First-principles data

ZrZnSb2 (#38) by DFT-r2SCAN -> dip position in the reflection spectrum 400 nm, dip reflectivity R_dip 46 %
MoFeIr6 (#123) by DFT-r2SCAN -> Fermi-level density of states 0.58 per eV per atom